DFT results

1. Hg2SSe2Zn [Imm2, no. 44]: MACE-MPA-0 (machine-learned potential) (remark: without LO-TO splitting) maximum zone-center phonon frequency (no LO-TO splitting) 234 cm^-1
2. K3NbO9Ta2 [P-3m1, no. 164]: PBEsol (remark: without LO-TO splitting) maximum zone-center phonon frequency (no LO-TO splitting) 892 cm^-1
3. YPtGe3 [I4mm]: PBEsol (remark: without LO-TO splitting) maximum zone-center phonon frequency (no LO-TO splitting) 259 cm^-1
4. δ′-NTi2, +2% (001) biaxial strain: HSE06 (remark: without LO-TO splitting) maximum zone-center phonon frequency (no LO-TO splitting) 662 cm^-1
5. ThCr2Si2-type SrCo2Si2 [I4/mmm], +1% biaxial strain in the (001) plane: PBEsol (remark: without LO-TO splitting) maximum zone-center phonon frequency (no LO-TO splitting) 388 cm^-1
6. Pt2CoAl3 [P4/mmm], -1.5% uniaxial strain along [110]: PBEsol (remark: without LO-TO splitting) maximum zone-center phonon frequency (no LO-TO splitting) 362 cm^-1
7. AlSb2Tl [I-42d, no. 122]: HSE06 (remark: without LO-TO splitting) maximum zone-center phonon frequency (no LO-TO splitting) 311 cm^-1
8. Ir3Au [R-3m]: LDA (remark: without LO-TO splitting) maximum zone-center phonon frequency (no LO-TO splitting) 212 cm^-1
9. GaIn2N5Y2 [R-3m, no. 166]: r2SCAN (remark: without LO-TO splitting) maximum zone-center phonon frequency (no LO-TO splitting) 599 cm^-1
10. AgNb5 [Cmmm, no. 65]: HSE06 (remark: without LO-TO splitting) maximum zone-center phonon frequency (no LO-TO splitting) 235 cm^-1
11. AuF6Gd [R-3, no. 148]: SevenNet-l3i5 (machine-learned potential) (remark: doubtful: it relaxed to a cell whose proportions differ from the given one's by over 8%; without LO-TO splitting) maximum zone-center phonon frequency (no LO-TO splitting) 491 cm^-1
12. CdF6Si [R-3, no. 148]: HSE06 (remark: without LO-TO splitting) maximum zone-center phonon frequency (no LO-TO splitting) 719 cm^-1